Simulation summary

1. trigonal TlMnAsI₆(112̄0) surface in P312, #149, 14.6 Å slab: HSE06 valence band maximum below the vacuum level 6.44 eV